Computed values

crystal & space group & system & theory & remark & result \\
\hline
Si$_{4}$O$_{5}$N$_{2}$ (amorphous) & - & one CO molecule, at one cell's lowest site, centred 3.12 Å from the nearest atom of the undisturbed glass, closest contact O to O 2.99 Å & r²SCAN on r²SCAN+rVV10 geometries & not checked against measurements; a learned potential made the glass; for the intact gas, which may also react with the glass & incorporation energy relative to the isolated gas species (negative if bound) -0.07 eV \\
Ta$_{4}$N$_{3}$ & #139 & Mo$_\text{i}$, an ordered alloy & RPBE on r²SCAN geometries & not checked against measurements & solution energy of Mo relative to bulk Mo 7.89 eV \\
titanium trialuminide & #139 & C$_\text{i}$, most stable site, C next to 4 Al and 2 Ti, C taken from CH4 with release of H2 & r²SCAN+rVV10 on rescaled r²SCAN geometries & not checked against measurements & solution energy without ZPE correction 1.59 eV; energy of solution corrected for zero-point vibrations using r2SCAN frequencies 1.04 eV \\
one additional Al atom in normal-density a-SiO$_{2}$ (bond-switching model) & - & charge +3, Fermi level at mid-gap, mean over cells' lowest sites & DFT (r2SCAN) & not checked against measurements; the glass is a bond-switching model & solution energy relative to bulk Al 4.17 eV; solution energy relative to an isolated Al atom 0.58 eV \\
interstitial Ru in fluorinated silica glass (SiOF) containing 7% F & - & charge 0, mean over cells' lowest sites & HSE06 on r²SCAN geometries & not checked against measurements; the glass is a bond-switching model & solution energy relative to an isolated Ru atom -0.59 eV \\
excess Mg atom in non-crystalline W$_{2}$C & - & relaxed from the largest voids, mean over sites & PBEsol on r²SCAN geometries & not checked against measurements; a learned potential made the glass & solution energy relative to bulk Mg 0.89 eV \\
TaSi2 & P6222 & Ni on Si's site, rich limits set by the pure elements or spontaneous vacancies, ignoring other compounds & PBEsol on r²SCAN geometries & not checked against measurements & dissolution energy of Ni from bulk Ni (Ta-rich) -0.31 eV; dissolution energy of Ni from bulk Ni (Si-rich) 0.57 eV \\
amorphous silicon oxycarbide with 9% C and no H (modelled as Si42C10O64) & - & one triplet O2 molecule, at one cell's lowest site, centred 3.04 Å from the nearest atom of the undisturbed glass, closest contact O to O 3.04 Å & r²SCAN+rVV10 & not checked against measurements; the glass is a bond-switching model; the search can miss sites where the gas takes an electron or reacts & incorporation energy relative to the isolated gas species (negative if bound) -0.30 eV; ZPE correction to the solution energy 0.02 eV \\